DFT results

Task: estimate the PBEsol+DMFT at 600 K with J = 0.44 eV and a fixed double counting result for Co2N (dicobalt nitride) in Cmmm (j: 0.44, double counting: fixed, bands: pbesol, kelvin: 600).
Answer: minimum of the magnetic-ion character at the VBM and at the CBM (DMFT, 0 if gapless or if the gap is set by a wide band) 0.00 %